compound & symmetry & system & functional & remark & defect formation energy [eV] \\
\hline
In$_4$GaAs$_4$Sb & Imm2, No. 44 & neutral gallium-on-indium antisite (site 1 of 4), vs. pure elements, 30 atoms/cell & DFT (LDA) & doubtful: it includes the strain energy of another functional's geometry & 0.0 \\
intermetallic Sc$_5$Co$_2$Ag & Fmmm, No. 69 & neutral silver-on-cobalt antisite, vs. pure elements, 32 atoms/cell & vdW-DF & doubtful: it includes the strain energy of another functional's geometry & 0.9 \\
Ge$_2$C & I4$_1$/amd, No. 141 & neutral oxygen in an interstitial position, supercell size: 30 atoms, chemical potential limit: C-rich & DFT-HSE06 & doubtful: it includes the strain energy of another functional's geometry & -1.6 \\
GaAlBN3 & P21 & neutral Ga vacancy, 36-atom cell, from the pure elements & MS1 & doubtful: it includes the strain energy of another functional's geometry & 5.3 \\
Zr2TaWC4 & P2/m & neutral C vacancy (next to 1 Ta, 2 W and 3 Zr), 32-atom cell, from the pure elements & PET-MAD-S 1.6 (machine-learned potential) & - & 0.6 \\
Hf$_2$Ti$_2$S$_5$Se$_3$ & Pm, No. 6 & neutral sulfur vacancy (site 2 of 5), vs. pure elements, 24 atoms/cell & SevenNet-0+D3(BJ) (machine-learned potential) & doubtful: the cell, or its vacuum, may be too small for this result & 2.7 \\
In$_3$GaAs$_4$ (indium gallium arsenide) & R3m, No. 160 & neutral fluorine in an interstitial position, vs. pure elements, 48 atoms/cell & SOGGA & doubtful: it includes the strain energy of another functional's geometry & -2.3 \\
intermetallic Ta$_2$AgAl$_3$ & P6$_3$/mmc, No. 194 & neutral silver-on-tantalum antisite, vs. pure elements, 36 atoms/cell & DFT (LDA) & doubtful: it includes the strain energy of another functional's geometry & 1.8 \\
MgO8Cl2 & P21/c & neutral O vacancy (site 1 of 4), 44-atom cell, from the pure elements & DFT (LDA) & doubtful: it includes the strain energy of another functional's geometry & 1.0 \\
In$_3$SbSe$_2$ & I4/mmm, No. 139 & neutral selenium-on-antimony antisite, vs. pure elements, 30 atoms/cell & DFT-HSE06 & doubtful: it includes the strain energy of another functional's geometry & -0.7 \\
Ba$_3$Ti$_2$MoO$_9$ (barium titanium molybdenum oxide) & P$\bar{3}$m1, No. 164 & neutral barium vacancy (site 1 of 2), vs. pure elements, 30 atoms/cell & DFT-r2SCAN & - & 5.0 \\
SrLaO & P-1 & neutral Sr vacancy (12-fold site), 36-atom cell, from the pure elements & DFT-r2SCAN & - & 1.1 \\
SrO$_4$Cl$_2$ & - & neutral oxygen vacancy in a sheet, vs. pure elements, 28 atoms/cell & DFT-PBEsol & - & 0.5 \\
HfWSi (hafnium tungsten silicide) & Pnma, No. 62 & neutral hafnium vacancy, vs. pure elements, 24 atoms/cell & DFT-HSE06 & doubtful: it includes the strain energy of another functional's geometry & 4.2 \\
Zr$_2$Ru$_3$PdSi$_3$ (zirconium ruthenium palladium silicide) & Amm2, No. 38 & neutral ruthenium vacancy (site 2 of 2), vs. pure elements, 36 atoms/cell & PET-OMat-S (machine-learned potential) & - & 1.9 \\
Al$_3$BP$_2$As$_2$ & Pmm2, No. 25 & neutral phosphorus-on-boron antisite, vs. pure elements, 72 atoms/cell & r2SCAN+D4 & doubtful & 0.3 \\
Zr2AlC & R-3m & neutral Zr vacancy, 28-atom cell, from the pure elements & TM & doubtful: it includes the strain energy of another functional's geometry & 5.8 \\
Ga$_5$AlAs$_2$Sb$_4$ & Pmm2, No. 25 & neutral copper in an interstitial position, vs. pure elements, 24 atoms/cell & DFT-PBEsol & doubtful & 1.4 \\
V12MnAl3 & Pmmm & neutral Al vacancy (site 1 of 2), 32-atom cell, from the pure elements & r2SCAN+rVV10 & - & 4.1 \\
intermetallic Mg$_{14}$AlSn & P312, No. 149 & neutral magnesium vacancy (next to 2 Al and 10 Mg), vs. pure elements, 48 atoms/cell & DFT-r2SCAN & - & 0.8 \\
intermetallic Pd$_5$Sn & R32, No. 155 & neutral hydrogen in an interstitial position, supercell size: 24 atoms, chemical potential limit: Sn-rich & DFT-PBEsol & - & -0.2 \\
MoPtNi2 & I4/mmm & neutral Mo vacancy, 32-atom cell, from the pure elements & SOGGA & - & 1.5 \\
ScIrCoB$_2$ (scandium iridium cobalt boride) & I$\bar{4}$m2, No. 119 & neutral cobalt vacancy, vs. pure elements, 25 atoms/cell & DFT-r2SCAN & - & 2.0 \\
intermetallic BaAgSn & P4/nmm, No. 129 & neutral barium vacancy, vs. pure elements, 24 atoms/cell & DFT-r2SCAN & - & 2.9 \\